Heusler TiFe2Sn [Fm-3m] / HSE06 hybrid DFT / theoretical direct gap Eg,dir 1.632 eV
CaO, -2% biaxial strain in the (110) plane / r2SCAN meta-GGA / theoretical energy band gap 4.10 eV [lab value: unstrained CaO (Fm-3m): band gap 6.9 eV (direct, optical)]
LaPd₂Ag₃ [P6/mmm, no. 191] / r2SCAN meta-GGA / intrinsic resistivity at 300 K 14.1 μΩ-cm
Ta₄Rh₃Au [I4/mmm, no. 139] / PET-OMat-S (machine-learned potential) / bulk elastic modulus 218 GPa
CuBS₂ [I4̄2d, no. 122], +1% uniaxial strain along [110] / r2SCAN meta-GGA / lowest optical phonon frequency at Γ (imaginary shown as negative) 100.6 cm^-1 / mean high-frequency relative permittivity 7.761 / polarization-averaged long-wavelength refractive index 2.786
WPt2Ni [P4/mmm] / r2SCAN-L / D(E) averaged from about 0.4 eV below to about 0.4 eV above EF 1.087 states/eV per atom / spin polarization near the Fermi level 22.85 % / largest on-site spin moment 0.965 μ_B
TaNbCo₄Al₆ [I4/mmm, no. 139], -0.5% biaxial strain in the (100) plane / r2SCAN meta-GGA (remark: without LO-TO splitting) / top zone-centre optical mode 413 cm^-1
Cs₂SnCl₂I₂ [I4/mmm, no. 139], -0.8% biaxial strain in the (100) plane / DFT-LDA / volume 38.1 Å^3/atom
Sn₂Zn₃Te₅ [I4̄m2, no. 119] / r2SCAN meta-GGA (remark: without LO-TO splitting) / top zone-centre optical mode 178 cm^-1
MgHg₃STe₃ [Amm2, no. 38] / PET-OMat-S (machine-learned potential) / lowest optical phonon frequency at Γ (imaginary shown as negative) 15.80 cm^-1
BaPbSO₆ [P312, no. 149] / DFT (PBEsol) / conduction-band effective mass 0.46 m₀
Mg2HgZn5S8 [P3m1] / HSE06 hybrid DFT / theoretical direct gap Eg,dir 2.167 eV
ZrTi₂PdO [I4/mcm, no. 140] / SevenNet-l3i5 (machine-learned potential) (remark: without LO-TO splitting) / top zone-centre optical mode 444 cm^-1
Zr₂PSeS [P2/m, no. 10] / r2SCAN meta-GGA (remark: doubtful: it includes the strain energy of another functional's geometry) / formation energy -1.62 eV per atom
Ti₂Ni₂Pd [C2/m, no. 12] / r2SCAN meta-GGA (remark: doubtful: it relaxed to a cell whose proportions differ from the given one's by over 8%) / longitudinal acoustic velocity (polycrystalline average) 5.278 km/s / polycrystalline transverse sound velocity 2.261 km/s / elastic Debye temperature θD 319.4 K
KTlS₃ [Cmc2₁, no. 36] / DFT (PBEsol) / conduction-band effective mass 0.32 m₀
Pt₂SSe [P4̄m2, no. 115], -3% uniaxial strain along [110], other dimensions held / r2SCAN meta-GGA / lowest optical phonon frequency at Γ (imaginary shown as negative) 99.36 cm^-1
AlSb / r2SCAN meta-GGA / cell length a 6.184 Å / mass per unit volume 4.179 g/cm³ / average nearest-neighbor distance 2.678 Å / min. Al–1NN distance 2.678 Å / largest Al–ligand distance in the first coordination shell 2.678 Å [lab value: a = 6.136 Å (zincblende, 298 K), density 4.26 g/cm³ (cubic, 298 K)]
TaZrN₂ [P6̄2m, no. 189] / DFT (PBEsol) / D(E) averaged from about 0.4 eV below to about 0.4 eV above EF 0.498 states/eV per atom / arithmetic mean of the Voigt and Reuss shear moduli 179.7 GPa / modulus of elasticity (Hill average) 447.4 GPa / elastic stiffness c11 528.8 GPa / elastic stiffness c12 187.8 GPa / elastic stiffness c13 116.7 GPa
LaLuPt₂ [Amm2, no. 38] / BEEF-vdW / D(E) averaged from about 0.2 eV below to about 0.2 eV above EF 0.617 states/eV per atom / Fermi-surface average of vF 4.787 10⁵ m/s
CsRbLi₂Zn₂O₄ [C222, no. 21], -2% uniaxial strain along [001] / r2SCAN+D3(BJ)-ATM / lowest optical phonon frequency at Γ (imaginary shown as negative) 53.08 cm^-1 / mean high-frequency relative permittivity 3.422 / polarization-averaged long-wavelength refractive index 1.850
MgCd₄S₂Se₃ [R3m, no. 160] / r2SCAN meta-GGA (remark: without LO-TO splitting) / top zone-centre optical mode 322 cm^-1
Cs₂KRbCa₄Sb₄ [I4mm, no. 107], -1.5% uniaxial strain along [100], other dimensions held / r2SCANh / theoretical energy band gap 2.38 eV
KCl₂ [C2/m, no. 12] / BEEF-vdW / lowest optical phonon frequency at Γ (imaginary shown as negative) 40.06 cm^-1
TiSiC₂ [P4̄m2, no. 115] / TPSSh / theoretical energy band gap 1.23 eV
PdAl₂F₆ [Fm3̄m, no. 225] / TASK / theoretical direct gap Eg,dir 0.357 eV
Ga₄BAs₅ [I4̄, no. 82] / PET-MAD-S 1.6 (machine-learned potential) / lowest optical phonon frequency at Γ (imaginary shown as negative) 103.5 cm^-1 / Tr(κL)/3 at 300 K 26.99 W/mK / κL (⊥ c, 300 K) 27.62 W/mK / c-axis lattice thermal conductivity at 300 K 25.71 W/mK / isotropic average of the lattice thermal conductivity tensor at 300 K in the absence of isotopic disorder 27.53 W/mK
ScIr₂Ga [Fm3̄m, no. 225] / r2SCAN meta-GGA / cell length a 6.214 Å / mass per unit volume 13.82 g/cm³ / average nearest-neighbor distance 2.691 Å / min. Ir–1NN distance 2.691 Å / largest Ir–ligand distance in the first coordination shell 2.691 Å
Hf2V3Ag [R-3m] / MACE-MPA-0 (machine-learned potential) / formation energy 0.11 eV per atom
HgGa₄P₄Te [R3m, no. 160] / PET-OMat-S (machine-learned potential) (remark: without LO-TO splitting) / top zone-centre optical mode 357 cm^-1
LaSnSbSe₆ [P312, no. 149] / DFT (PBEsol) / bulk elastic modulus 52 GPa
CsRbLi₃I₅ [Cm, no. 8] / DFT-LDA / formation energy -1.64 eV per atom